DFT results

HfZrIBr$_3$Cl$_2$ (P1) was studied in r²SCAN+D3(BJ), where its density equals 4.709 g/cm³, its mean distance to the nearest neighbour equals 2.616 Å, its lattice constant a equals 6.183 Å, its lattice constant b equals 6.718 Å, its lattice constant c equals 6.745 Å and its mean distance from I to its 2 nearest neighbours equals 2.854 Å.
Within GGA-PBEsol, MgCdZn$_4$S$_6$ (Cm) is found to have a density of 3.964 g/cm³, a mean distance to the nearest neighbour of 2.349 Å, a lattice constant a of 6.723 Å, a lattice constant b of 11.64 Å, a lattice constant c of 6.322 Å and a β of the conventional cell of 90.05 °.
Within r²SCAN, RuRh2Co2Al5 (P2/m) is found to have a density of 7.451 g/cm³, a mean distance to the nearest neighbour of 2.498 Å, a lattice constant a of 6.509 Å, a lattice constant b of 2.938 Å, a lattice constant c of 6.522 Å and a β of the conventional cell of 90.11 °.
Ba$_5$SrS$_4$O$_2$ (C2/m) was studied in HSE, where its density equals 4.597 g/cm³, its mean distance to the nearest neighbour equals 2.882 Å, its lattice constant a equals 7.527 Å, its lattice constant b equals 12.87 Å, its lattice constant c equals 7.524 Å and its β of the conventional cell equals 112.2 °.